| Compound | System | Method | Remark | Result |
|---|---|---|---|---|
| surface reaction MoCl5(a) → MoCl4(a) + Cl(a) on the Si termination of tetragonal MoSi2(112) in the presence of 6.5 preadsorbed Cl atoms per nm² | surface cell area 1.24 nm² | r2SCAN+rVV10//rev-vdW-DF2 | the same calculation in rev-vdW-DF2 missed its lab check on clean surfaces' barriers; the surface itself rearranges; the layer rearranges into a higher form than its reference, and a lower one may exist; an adsorbed state may be short-lived; the barrier may be far too high, as the path may not begin at the reactant's lowest pose; the saddle has no imaginary mode on a rigid slab; may include a further rebuilding of the surface; the saddle is mainly another motion than the bond's breaking; further bonds break past the saddle | activation barrier from the adsorbed reactant 1.98 eV |
| SiCl3I* dissociation to SiCl3* + I* on the Ti5Si3(0001) surface exposing both Si and Ti | - | optB88-vdW//rev-vdW-DF2 | the same calculation in rev-vdW-DF2 missed its lab check; the program warned about an electronic state; it probably has a faster way to split | activation barrier from the adsorbed reactant 0.26 eV; energy of the transition state relative to the gas-phase reactant -2.35 eV |
| reaction C2H2* → 2 CH* on Al-terminated D023-ZrAl3(110) | - | r2SCAN+rVV10//rev-vdW-DF2 | the same calculation in rev-vdW-DF2 missed its lab check | activation barrier from the adsorbed reactant 1.29 eV; energy of the transition state relative to the gas-phase reactant -1.50 eV |
| bond scission step Si(CH3)2(OC(CF3)(CHC(CF3)(O)))(ad) → Si(CH3)(OC(CF3)(CHC(CF3)(O)))(ad) + CH3(ad) at the (111) face of Cu | - | optB88-vdW//rev-vdW-DF2 | the same calculation in rev-vdW-DF2 missed its lab check | activation barrier from the adsorbed reactant 1.13 eV |
| the reaction Rh(CH2CHCH2)3* → Rh(CH2CHCH2)2(CH2CHCH)* + H* on Rh(211) precovered with 2.2 CH2CHCH2 per nm² | 1.78 nm² cell | rev-vdW-DF2 | this method missed its lab check on clean surfaces' barriers | activation barrier from the adsorbed reactant 0.29 eV; energy of the transition state relative to the gas-phase reactant -1.86 eV; energy of the transition state less that on the clean surface, both relative to the gas 1.95 eV |
| the reaction CH3OH* → CH3O* + H* on Ir(211) precovered with 1.6 (MeCp) per nm² | 1.82 nm² cell | r2SCAN+rVV10//rev-vdW-DF2 | the same calculation in rev-vdW-DF2 missed its lab check on clean surfaces' barriers | activation barrier from the adsorbed reactant 0.50 eV; reverse activation barrier from the separately adsorbed products 1.37 eV |
| the reaction CH3NHCH2CH2N(CH3)CH3* → CH3N(CH3)CH2CH2NCH3* + H* on Al-terminated Ni2Al3(10-11) | - | optB88-vdW//rev-vdW-DF2 | the same calculation in rev-vdW-DF2 missed its lab check | activation barrier from the adsorbed reactant 0.65 eV; energy of the transition state relative to the gas-phase reactant -1.30 eV |
| the reaction Zn(Me-amd)(C2H5)* → Zn(Me-amd)* + C2H5* on Ni(111) | Me-amd: N,N'-dimethylacetamidinate | RPBE//rev-vdW-DF2 | only an estimate, as no saddle converged | activation barrier from the adsorbed reactant 0.48 eV; energy of the transition state relative to the gas-phase reactant 0.36 eV |
| loss of one I atom from adsorbed SiFI2 to the surface, forming SiFI* and I*, on Si-terminated Mo5Si3(110) | - | optB88-vdW//rev-vdW-DF2 | the same calculation in rev-vdW-DF2 missed its lab check; further bonds break past the saddle | activation barrier from the adsorbed reactant 0.09 eV |
| reaction chd* → cyclo[CH2CHCHCHCHCH]* + H* on Ru(0001) precovered with 11.8 H per nm² | 1.02 nm² cell, chd: 1,3-cyclohexadiene | RPBE//rev-vdW-DF2 | - | activation barrier from the adsorbed reactant 0.40 eV; energy of the transition state less that on the clean surface, both relative to the gas 1.08 eV |
| surface reaction SiF3I(a) → SiF2I(a) + F(a) on the Si termination of HfSi(210) (unit cell axes b < c < a) | - | r2SCAN+rVV10//rev-vdW-DF2 | the same calculation in rev-vdW-DF2 missed its lab check; only an estimate, as no saddle converged | activation barrier from the adsorbed reactant 0.47 eV; energy of the transition state relative to the gas-phase reactant -0.28 eV |
| reaction Al(C2H5)(Cp)* → Al(C2H5)* + (Cp)* on Al/Ru-terminated RuAl(110) | - | rev-vdW-DF2 | this method missed its lab check; an adsorbate's ring lies on the surface, and has nearly left its metal | activation barrier from the adsorbed reactant 0.14 eV |
| the reaction SiH2I2* → SiH2I* + I* on Ru/Si-terminated CsCl-type RuSi(110) precovered with 7.2 Cl per nm² | 0.97 nm² cell | RPBE//rev-vdW-DF2 | the layer rearranges into a higher form than its reference, and a lower one may exist; an adsorbed state may be short-lived; the surface itself rearranges; only an estimate, as no saddle converged; the reactant is unbound in this method, so this means little | activation barrier from the adsorbed reactant 0.91 eV |
| the reaction O2* → 2 O* on Si-terminated ZrSi2(021) (axes c < a < b) | - | RPBE//rev-vdW-DF2 | it probably has a faster way to split; the saddle is mainly another motion than the bond's breaking | activation barrier from the adsorbed reactant 0.09 eV; energy of the transition state relative to the gas-phase reactant -2.13 eV |
| reaction MoH2Cp2* → MoHCp2* + H* on Mo(110) precovered with 11.4 O per nm² | surface cell area 1.75 nm² | optB88-vdW//rev-vdW-DF2 | the same calculation in rev-vdW-DF2 missed its lab check on clean surfaces' barriers; an adsorbate's ring lies on the surface, and has nearly left its metal; the layer has a lower arrangement that the search missed; the barrier may be far too high, as the path may not begin at the reactant's lowest pose; the layer rearranges into a higher form than its reference, and a lower one may exist; only an estimate, as no saddle converged | activation barrier from the adsorbed reactant 0.84 eV |
| surface reaction SiH4* → SiH3* + H* on silicon-terminated NbSi2(10-12) precovered with 7.8 CH3/nm² | surface cell area 1.53 nm² | optB88-vdW//rev-vdW-DF2 | the same calculation in rev-vdW-DF2 missed its lab check on clean surfaces' barriers; the surface itself rearranges; the layer rearranges into a higher form than its reference, and a lower one may exist; may include a further rebuilding of the surface | activation barrier from the adsorbed reactant 0.02 eV; reverse activation barrier from the separately adsorbed products 0.70 eV; energy of the transition state less that on the clean surface, both relative to the gas 0.60 eV |
| the reaction CH3OH* → CH2OH* + H* on Al-terminated NiAl(100) | - | r2SCAN+rVV10//rev-vdW-DF2 | the same calculation in rev-vdW-DF2 missed its lab check | activation barrier from the adsorbed reactant 1.24 eV; energy of the transition state relative to the gas-phase reactant 0.08 eV |
| step AlI* → Al* + I* on the Al/Co-terminated CoAl(110) surface with an O precoverage of 6.6 nm⁻² | surface cell area 0.91 nm² | rev-vdW-DF2 | this method missed its lab check on clean surfaces' barriers | activation barrier from the adsorbed reactant 0.78 eV; reverse activation barrier from the separately adsorbed products 0.46 eV |
| the reaction Co(EtCp)2* → Co(EtCp)* + (EtCp)* on Si-terminated CoSi2(111) precovered with 2.7 N(CH3)2 per nm² | 1.49 nm² cell | r2SCAN+rVV10//rev-vdW-DF2 | the same calculation in rev-vdW-DF2 missed its lab check on clean surfaces' barriers | activation barrier from the adsorbed reactant 2.44 eV; energy of the transition state relative to the gas-phase reactant 0.98 eV |
| elementary step AlH(CH3)I* → Al(CH3)I* + H* on the Al/Cu-terminated θ-CuAl2(101) surface | - | optB88-vdW//rev-vdW-DF2 | the same calculation in rev-vdW-DF2 missed its lab check | activation barrier from the adsorbed reactant 0.21 eV; energy of the transition state relative to the gas-phase reactant -1.42 eV |
| reaction AlH3(N(CH3)3)* → AlH3* + N(CH3)3* on Al-terminated Al3Ta(110) precovered with 7.2 Br per nm² | surface cell area 1.4 nm² | r2SCAN+rVV10//rev-vdW-DF2 | the same calculation in rev-vdW-DF2 missed its lab check on clean surfaces' barriers; the surface itself rearranges; the layer has a lower arrangement that the search missed; may include a further rebuilding of the surface; the saddle is mainly another motion than the bond's breaking | activation barrier from the adsorbed reactant 0.78 eV |
| elementary step AlHCl* → AlCl* + H* on the Al/Cu-terminated η2-CuAl(001) surface, with cell axes ordered b < c < a | - | r2SCAN+rVV10//rev-vdW-DF2 | the same calculation in rev-vdW-DF2 missed its lab check | activation barrier from the adsorbed reactant 0.75 eV |
| CCHCHCHO* → CHCHCHC* + O* on Pt(111) | - | optB88-vdW//rev-vdW-DF2 | the same calculation in rev-vdW-DF2 missed its lab check | activation barrier from the adsorbed reactant 1.55 eV |
| reaction Ti(N(CH3)2)4* → Ti(CH3NCH2)(N(CH3)2)3* + H* on Si/Ti-terminated C54-TiSi2(131) (axes a < b < c) | - | optB88-vdW//rev-vdW-DF2 | the same calculation in rev-vdW-DF2 missed its lab check | activation barrier from the adsorbed reactant 0.99 eV; energy of the transition state relative to the gas-phase reactant -1.90 eV |